[r2SCAN with a full core hole] amorphous indium gallium zinc oxide with an atomic ratio of In:Ga:Zn = 1:1:4, O atom (neighbours Ga at 1.86 Å (which has 4 O), Zn at 1.97 Å (4 O), In at 2.06 Å (5 O)), quenched sample no. 1, free of defects, convolved with a 1 eV broadening function, energies calibrated on the observed peak of ZnO (remark: such values missed their lab check; a learned potential made the glass): leading-edge position of the O K-edge XAS at σ_abs = 0.25 Mb = 531.93 eV, spectral centroid E_c of the oxygen K-edge absorption in the range 528 to 548 eV = 538.45 eV, X-ray absorption peak energy E_p (O K edge, 1st of 4 peaks) = 534.7 eV, energy of the 2nd of 4 peaks in the O K-edge XANES = 537.5 eV, oxygen K-edge NEXAFS peak position (3rd peak out of 4) = 541.6 eV, photon energy of the 4th of 4 absorption maxima at the oxygen K edge = 543.7 eV
[r2SCAN ΔSCF on r2SCAN+rVV10 geometries] Ge(100)-(2×1) slab with one SH at the same end of every dimer in a row and one H at the opposite end, Si atom (in C3H9Si; bonded to 3 C, and to S of the surface) of the adsorbed product of the step S-H* + SiMe3(NMe2) → S-SiMe3* + HNMe2, surface coverage 0.78 nm⁻² (remark: its lab check passed, but had no case like this; the product may have lower forms): binding energy E_b of the silicon 2p3/2 level with respect to the vacuum level of the surface without adsorbates (calibrated to one measured line) = 105.43 eV
[RPBE ΔSCF on r2SCAN+rVV10 geometries] O/TiN(111) (1 ML in bulk-continuation N sites, 1/3 of the O present as OH), O atom (bonded to O, and to Ti of the surface; one of 2 alike) of intact adsorbed O2, surface coverage 1.08 nm⁻² (remark: its lab check passed, but had no case like this; an idealized termination; at best metastable, as a reacted form is lower; a bond of the surface opens): O 1s core-electron binding energy (CEBE) from E_F on a scale anchored to one measured line = 531.35 eV
[HSE06 ΔSCF on r2SCAN geometries] a-InGaZnO4 (low density, 4.75 g/cc), In atom (neighbours O at 2.02, 2.05, 2.09, 2.19 and 2.28 Å; nearest metal Ga at 2.93 Å; 3.17 Å from the defect) at interstitial H (charge +1; as a hydroxyl; nearest metals Zn at 2.4 Å, In at 2.5 Å, Zn at 2.8 Å, Zn at 2.9 Å and Ga at 3.2 Å) (remark: not checked against measurements; a learned potential made the glass; includes a lasting rearrangement of the glass; without the cell's charged background, about 0.2 eV higher per unit of positive charge): In 3d binding energy relative to the average for indium in the defect-free film = 0.03 eV
[r2SCAN+rVV10] N adatom on a bare Ta(110) slab, coverage of 0.81 nm⁻²: E_def,surf = 0.50 eV, interaction energy between the deformed adsorbate and the deformed surface = -8.77 eV, E_c^nl contribution to E_ads = -0.13 eV, ZPE change on adsorption = 0.09 eV, highest-frequency harmonic mode of the adsorbate = 709 cm^-1
[ωB97M-V//ωB97X-D3(BJ)] electron-attachment-induced fragmentation of vapor-phase SiHFI2 into SiHFI⁻ and neutral I (remark: not checked against measurements): thermodynamic threshold (T = 0 K) = 0.66 eV
[r2SCAN ΔSCF on r2SCAN+rVV10 geometries] dried amorphous SiO2 surface with strained, exposed Si and a free OH density of 1.4 nm⁻², Hf atom (bonded to 4 F, and to 3 O of the surface) of intact adsorbed HfF4, surface coverage 0.69 nm⁻² (remark: its lab check passed, but had no case like this; one small patch, and a learned potential made the glass; the surface is metastable, as it has a lower form; partly dissociated, with a bond stretched by over 18%; its calibration, in a metal, may not carry over; at best metastable, as a reacted form is lower; less sure for a transition metal in a compound): binding energy E_b of the hafnium 4f7/2 level with respect to the vacuum level of the surface without adsorbates (calibrated to one measured line) = 23.81 eV
[DFT (LDA)] 5-layer stack of WS2 in AbA BcB AbA BcB CaC stacking, bottom-up stacking notation, uppercase anions (remark: not checked against measurements): lattice constant set equal to that of the freestanding monolayer = 3.131 Å, electrostatic potential step Δφ across the slab (vacuum above minus below) = -159.3 mV, out-of-plane polarization P_2D (positive upward) = -1.410 pC/m
[rev-vdW-DF2//r2SCAN+rVV10] bare Ru(0001), trichloro(cyclopentadienyl)hafnium adsorbed on a full inhibitor layer of (dimethylamino)trimethylsilane (bound by SiMe3(NMe2) → SiC5H14N* + ½ H2; 1.9 per nm²), less one molecule per cell,, 1.57 nm² cell (remark: not checked against measurements): molecular adsorption energy, E(surface + molecule) − E(surface) − E(molecule) = -2.38 eV
[DFT-PBEsol] the asymmetric 42° grain boundary (0 0 -1)/(0 2 -3) in FeB-type TiSi (remark: not checked against measurements): grain boundary energy per unit area = 1.52 J m⁻²
[transition-state theory on rev-vdW-DF2//r2SCAN+rVV10] W(110) (clean surface), reaction HfCl4 → HfCl3* + Cl* at a full inhibitor layer of HCOOH (bound by HCOOH → CHO2* + ½ H2; 7.4 per nm²), cell footprint 1.48 nm², gas pressure set to 10 Pa (remark: not checked against measurements; the inhibitors move aside, over an unknown barrier; with estimated vibrations): Arrhenius activation energy of the reaction from the adsorbed state at 250 °C = 1.33 eV, log10(k/s⁻¹) from the adsorbed state at 250 °C = 0.3, common logarithm of the rate coefficient for the reverse process (per second) at 250 °C = 6.0, log10(r_fwd / s⁻¹) per site at 250 °C, reverse reaction neglected = -0.8
[transition-state theory on rev-vdW-DF2//r2SCAN+rVV10] amorphous Si3N4 surface with 4.3 NH2 nm⁻² and 4.3 NH nm⁻², reaction phenol → OPh* + H* (by O-H scission, opening one of the surface's Si-N bonds), cell footprint 1.16 nm², gas pressure set to 10 Pa (remark: this method missed its lab check on sticking probabilities; its edge-sharing tetrahedra may be unusually reactive; one patch of a glass that a learned potential made; the product can fall back, so it assumes a further step that takes 1 s; the slab has a lower form): log₁₀ of the net reaction rate per surface site (s⁻¹) at 150 °C, side reactions ignored = -3.2, log₁₀ of the net reaction rate per surface site (s⁻¹) at 250 °C, side reactions ignored = -2.8, log₁₀ of the net reaction rate per surface site (s⁻¹) at 350 °C, side reactions ignored = -3.6, log₁₀ of the net reaction rate per surface site (s⁻¹) at 450 °C, side reactions ignored = -4.9